HSE12 run on rhombohedral Cl3 Si1 (space group R-3), -2.4% biaxial strain in the (0001) plane finished: calculated band-gap energy = 6.77 eV
r²SCAN run on cubic V3 W5 (space group Im-3m), -2.4% uniaxial strain along [111] finished: calculated band-gap energy = 0.00 eV